crystal & space group & system & functional & remark & computed electronic band gap of the bands employed [eV] \\
\hline
TmTh2Pt2AgSn3 & P3m1 & temperature: 300, carriers: holes, doping: 19 & r²SCAN's bands with HSE06's correction to the gap (without spin-orbit coupling) & 4f levels left out & 0.54 \\